We ran PBEsol on a substitutional cobalt impurity at the platinum site (next to 8 Al and 2 Cu) in intermetallic RuPt2CuAl8 [P422, #89] (1/8 substitution) (remark: doubtful: the cells may differ in a second way, such as a distortion that only some of them made, so their differences needn't come from the stated change) and found that its density of states within about 0.4 eV of the Fermi level is 0.457 states/eV per atom.
When a neutral Te vacancy (site 1 of 2) in Mg3Cd3S4Te2 [Pm] (48-atom cell, from the pure elements) is calculated with SevenNet-0 (machine-learned potential), the formation energy is 1.94 eV.
We ran SCAN on MgCd3Te3Se [R3m, #160] and found that its hole mass (harmonic mean over directions) is 0.266 m_e and its energy of mixing from MgCd3Te4 and MgCd3Se4 in the P-43m structure is 10.68 meV/atom.
When a neutral hafnium-on-cobalt antisite in intermetallic ScHfCo2 [P4/mmm, #123] (simulation box of 32 atoms) is calculated with r2SCAN, the mean outward shift of the defect site's first shell of neighbours is 0.042 Å and the largest shift of a host atom is 0.201 Å.